DFT results

The reaction O-SiH3* + H2Se → O-SiH2(SeH)* + H2 (co-reactant's ligand exchange; following O-H* + SiH3(NiPr2) → O-SiH3* + HNiPr2; the grafted Si is bonded to one O of the surface) on hydroxylated α-cristobalite SiO2(101) (single silanols, 4.9 OH/nm²) (simulation cell of area 1.63 nm²) was studied in transition-state theory on RPBE//r²SCAN+rVV10 (remark: r2SCAN+rVV10 missed its lab check on barriers), where its log10 of the rate of crossing the barrier in s⁻¹ (from the gas at 1 Torr, per free site, 100 °C) equals -21.8, its log10 of the rate of crossing the barrier in s⁻¹ (from the gas at 1 Torr, per free site, 200 °C) equals -17.0, its log10 of the rate of crossing the barrier in s⁻¹ (from the gas at 1 Torr, per free site, 300 °C) equals -13.8 and its log10 of the rate of crossing the barrier in s⁻¹ (from the gas at 1 Torr, per free site, 400 °C) equals -11.5.
Within transition-state theory on r²SCAN+rVV10, the etch step (*Ge)(*GeH)2GeCl + H2O(g) → (*Ge)(*GeH)GeCl(OH) + *GeH2 (H2O breaking the Ge-Ge chain bond) on Ge(110):H (1 H per top Ge) (in-plane cell area of 1.36 nm²) (remark: this method missed its lab check on barriers) is found to have a log10 of the rate of crossing the barrier in s⁻¹ (from the gas at 1 Torr, per free site, 25 °C) of -33.7, a log10 of the rate of crossing the barrier in s⁻¹ (from the gas at 1 Torr, per free site, 250 °C) of -18.2, a log10 of the rate of crossing the barrier in s⁻¹ (from the gas at 1 Torr, per free site, 600 °C) of -9.8, a log10 of the rate constant of crossing the barrier in s⁻¹ (from the adsorbed state, 25 °C) of -28.6 and a log10 of the rate constant of crossing the barrier in s⁻¹ (from the adsorbed state, 250 °C) of -11.9.
The reaction O-H* + AlMe3 → O-AlMe2* + CH4 (first ligand exchange) on β-Si3N4(0001) with 6.0 OH and 6.0 NH per nm² (1.50 nm² cell) was studied in transition-state theory on HSE06-D3(BJ)//r²SCAN+rVV10 (remark: r2SCAN+rVV10 missed its lab check on barriers), where its log10 of the rate of crossing the barrier in s⁻¹ (from the gas at 1 Torr, per free site, 300 °C) equals 4.7, its log10 of the rate of crossing the barrier in s⁻¹ (from the gas at 1 Torr, per free site, 400 °C) equals 4.0, its log10 of the rate constant of crossing the barrier in s⁻¹ (from the adsorbed state, 100 °C) equals 4.7, its log10 of the rate constant of crossing the barrier in s⁻¹ (from the adsorbed state, 200 °C) equals 6.4, its log10 of the rate constant of crossing the barrier in s⁻¹ (from the adsorbed state, 300 °C) equals 7.5 and its log10 of the rate constant of crossing the barrier in s⁻¹ (from the adsorbed state, 400 °C) equals 8.3.
Within transition-state theory on HSE06-D3(BJ)//r²SCAN+rVV10 with a ωB97M-V cluster correction, the etch step (*Si)2SiF2 + Br2(g) → (*Si)SiBrF2 + *SiBr (Br2 breaking the Si-Si back bond; once the site has reacted with 1 F2) on (100) silicon with a 2×1 dimer reconstruction and every dimer atom singly F-terminated (in-plane cell area of 1.18 nm²) (remark: r2SCAN+rVV10 missed its lab check on barriers; a lower path may exist) is found to have a log10 of the rate of crossing the barrier in s⁻¹ (from the gas at 1 Torr, per free site, 25 °C) of -16.4, a log10 of the rate of crossing the barrier in s⁻¹ (from the gas at 1 Torr, per free site, 250 °C) of -8.5, a log10 of the rate of crossing the barrier in s⁻¹ (from the gas at 1 Torr, per free site, 600 °C) of -4.2, a log10 of the rate constant of crossing the barrier in s⁻¹ (from the adsorbed state, 25 °C) of -9.8, a log10 of the rate constant of crossing the barrier in s⁻¹ (from the adsorbed state, 250 °C) of -0.5 and a log10 of the rate constant of crossing the barrier in s⁻¹ (from the adsorbed state, 600 °C) of 4.6.
The etch step (*Ge)SiCl3 + Cl(g) → *Ge• + SiCl4(g) (Cl• breaking the last Si-Ge back bond, from the Si side; once the site has reacted with 2 Cl2) on Si0.5Ge0.5(100)-(2×1) slab with every dimer atom bonded to a single Cl (at a site where one Si atom starts bonded to Cl at 2.07, Cl at 2.07, Cl at 2.09, Cl at 2.68, Ge at 2.55 Å, 1.22 nm² cell) was studied in transition-state theory on HSE06-D3(BJ)//r²SCAN+rVV10 with a ωB97M-V cluster correction (remark: r2SCAN+rVV10 missed its lab check on barriers; includes the strain of a crowded layer; one random arrangement of the alloy; semilocal DFT tends to lower or remove radicals' barriers; without the halogen atom's spin-orbit coupling), where its log10 of the rate of crossing the barrier in s⁻¹ (from the gas at 1 Torr, per free site, 25 °C) equals -3.3, its log10 of the rate of crossing the barrier in s⁻¹ (from the gas at 1 Torr, per free site, 250 °C) equals 0.0 and its log10 of the rate of crossing the barrier in s⁻¹ (from the gas at 1 Torr, per free site, 600 °C) equals 1.8.